DFT results

tetragonal Na3CuTa4O12 in P4_2/nmc, No. 137
functional: r²SCAN
strain at the best match to Si(001) that keeps its symmetry: 0.2 %
strain at the best simple match to Si(001) that keeps its symmetry: 0.2 %
strain at the best simple match to Si(001): 0.2 %

monoclinic Na2FeAlO4 in P2_1, No. 4
functional: r2SCAN+U
volume: 13 Å³/atom

Fm-3m CoSi2(111) on P63mc AlN(0001)A, fit 3
functional: r2SCAN+rVV10 with HSE06 band edges
remark: this method failed a lab check: a barrier's change between two metals on one substrate
electron barrier: 2.57 eV
hole barrier: 3.07 eV

Fm-3m PbF2(111) on R-3 MgPSe3(0001)
functional: r2SCAN+rVV10 with HSE06 band edges
valence offset (film less substrate): -0.830 eV
conduction offset (film less substrate): 1.60 eV

rhombohedral TiTa2C2 in R-3m, No. 166
functional: r²SCAN
bulk modulus: 262 GPa

film of cubic CdSe(100) on cubic SrS(100)
functional: r2SCAN+rVV10
work of separation: 0.716 J/m²
shortest distance across: 2.61 Å
interface dipole: 1.34 eV

film of cubic TiN(100) on tetragonal FePd(001)
functional: r2SCAN+rVV10
work of separation: 2.50 J/m²
shortest distance across: 1.96 Å
contact potential: -1.64 eV

3C-Ag(111) on rhombohedral AlF3(01-12)
functional: r2SCAN+rVV10 with HSE06 band edges
remark: this method failed a lab check: a barrier's change between two metals on one substrate
electron barrier: 1.87 eV
hole barrier: 8.87 eV

In0.375Ga0.625As0.125Sb0.875/Al0.1875Ga0.8125Sb on GaSb(001)
functional: HSE06 + SOC
electron barrier from the first layer into the second: 0.378 eV
hole barrier from the first layer into the second: 0.122 eV
calculated first layer's gap: 0.300 eV
calculated second layer's gap: 0.800 eV

orthorhombic Ta3B2C in Cmmm, No. 65
functional: r²SCAN
volume: 11 Å³/atom

Ta4OsC3 in P63/mmc
functional: r²SCAN
magnetic moment: 0.0 μB/atom

Fm-3m Pt(111) on Fm-3m K2Te(111)
functional: r2SCAN+rVV10
shortest distance across: 2.61 Å
interface dipole: 4.14 eV

α-quartz silicon dioxide in P3_221, No. 154
functional: r²SCAN
density: 2.63 g/cm³
energy above competing phases: -390 meV/atom
cohesive energy: 6.47 eV/atom
measured: density = 2.65 g/cm³ (α-quartz (low quartz)), cohesive energy = 6.395 eV per atom (quartz, 0 K)

tetragonal La2Ru2Si2O in P-4m2, No. 115
functional: PBEsol
formation energy: -1.3 eV/atom

C2/c BiVO4(010) on P63/mmc YCuO2(10-10)
functional: r2SCAN+rVV10 with HSE06 band edges
valence offset (film less substrate): -0.758 eV
conduction offset (film less substrate): -1.55 eV

film of B2 PrCd(110) on cubic BAs(110)
functional: r2SCAN+rVV10
shortest distance across: 2.53 Å
interface dipole: -1.70 eV

Cd4OS3 in I-42m
functional: HSE06 with spin-orbit coupling where it matters, at 300 K
density-of-states mass of the electrons in HSE06: 0.16 mₑ

Fm-3m Au(111) on C2/c Y2MoO6(110)
functional: r2SCAN+rVV10 with HSE06 band edges
remark: this method failed a lab check: a barrier's change between two metals on one substrate
electron barrier: 0.556 eV
hole barrier: 2.78 eV

Rh2HfIn in Fm-3m
functional: r²SCAN
remark: the magnetic order is undecided
magnetic moment: 0.1 μB/atom

P63/mmc Pt2B(0001) on P42/nmc ZrO2(001)
functional: r2SCAN+rVV10
shortest distance across: 2.05 Å
interface dipole: 0.710 eV

Pm-3m BaZrO3(110) on Fm-3m PbS(110), fit 2
functional: r2SCAN+rVV10 with HSE06 band edges
valence offset (film less substrate): -2.21 eV
conduction offset (film less substrate): 2.03 eV

film of tetragonal MoSi2(001) on monoclinic HfO2(10-1)
functional: r2SCAN+rVV10
shortest distance across: 1.65 Å
interface dipole: 0.984 eV

film of cubic TiN(100) on orthorhombic PtGe(001), fit 2
functional: r2SCAN+rVV10
work of separation: 1.35 J/m²
shortest distance across: 2.07 Å
contact potential: -1.97 eV

orthorhombic YCuS2(100)/tetragonal InGaP2(001) [zincblende (100)] heterojunction
functional: r2SCAN+rVV10 with HSE06 band edges
valence offset (film less substrate): -0.907 eV
conduction offset (film less substrate): -0.0362 eV

cubic ZnS(110)/orthorhombic SrCO3(001) heterojunction, fit 2
functional: r2SCAN+rVV10 with HSE06 band edges
valence offset (film less substrate): 1.50 eV
conduction offset (film less substrate): -1.50 eV

cubic SrF2(110)/cubic TiNiSn(110) heterojunction
functional: r2SCAN+rVV10 with HSE06 band edges
valence offset (film less substrate): -5.52 eV
conduction offset (film less substrate): 2.95 eV

cubic Gd3MgO in Pm-3m, No. 221
functional: r²SCAN
remark: the crystal is unstable
energy given off on taking up solid Mg: 0.33 eV per Mg atom

T2-Ta5SiB2 (1 0 2) surface
functional: r²SCAN
surface energy: 3.1 J/m2

orthorhombic Sc3P in Pnma, No. 62
functional: r²SCAN
volume: 21 Å³/atom

Pt(111)–1L-MoS2 interface
functional: r2SCAN+rVV10 with HSE06 band edges
remark: this method failed a lab check: a barrier's change between two contacts, against spectra
electron barrier: 0.896 eV
hole barrier: 1.18 eV

film of cubic YZn(110) on cubic LuMg(110), fit 2
functional: r2SCAN+rVV10
work of separation: 2.50 J/m²
shortest distance across: 2.94 Å
contact potential: -0.352 eV

film of trigonal Ag2F(10-10) on orthorhombic MoO3(100)
functional: r2SCAN+rVV10
remark: this method failed a lab check: work of separation
work of separation: 0.570 J/m²